First-principles data

Crystal, Space group, System, Theory, Remark, Result
Hf2ZnN, #194, -, r2SCAN, -, lowest optical phonon frequency at Γ (imaginary shown as negative) 47.96 1/cm
NaLi2BiI6, R3, -, rSCAN, doubtful: it includes the strain energy of another functional's geometry, E_f -1.18 eV atom⁻¹
K2SCl6, #225, -, HSE06, -, calculated Eg^dir 3.165 eV
Pb2AlNbO6, #225, +3.6% [001]/[110] shear strain, HSE06, -, calculated Eg^dir 3.581 eV